When Ru(cyclo[CH<sub>2</sub>CHCHCHCHCH])(ads) on ruthenium (10-11) is calculated with rev-vdW-DF2 (remark: this method missed its lab check), the formation energy (reference species: Ru(s), CH<sub>4</sub>(g), H<sub>2</sub>(g)) is 4.82 eV.
We ran rev-vdW-DF2 on the SiCl<sub>3</sub> adsorbate on Rh(211) (remark: this method missed its lab check; some starts fell apart, so it may be short-lived) and found that its formation energy taking HCl(g), SiH<sub>4</sub>(g) and H<sub>2</sub>(g) as reference states is -4.56 eV.
When MoO(C2H4)Cl3 adsorbed on Mo(110) is calculated with optB88-vdW//rev-vdW-DF2 (remark: the same calculation in rev-vdW-DF2 missed its lab check; some starts fell apart, so it may be short-lived), the formation energy referenced to solid Mo and gas-phase CH<sub>4</sub>, HCl, H<sub>2</sub>O and H<sub>2</sub> is -4.65 eV.
We ran DD-PBE0 on the chlorine-on-oxygen substitutional defect in InGaZnO<sub>4</sub> (amorphous, low density, 5.24 g/cm³) (O site, pre-defect bonds 1.86/1.90 Å to Ga and 2.03/2.27 Å to Zn, E<sub>F</sub> = E<sub>C</sub>, vs. ½Cl<sub>2</sub> and ½O<sub>2</sub>) (remark: a learned potential made the glass; not checked against measurements; one site in one model) and found that its formation energy in charge state +1 is 2.61 eV.
We ran r2SCAN+rVV10//rev-vdW-DF2 on CH3NHCH adsorbed on Ir(111) (remark: the same calculation in rev-vdW-DF2 missed its lab check) and found that its formation energy taking CH<sub>4</sub>(g), NH<sub>3</sub>(g) and H<sub>2</sub>(g) as reference states is 0.95 eV.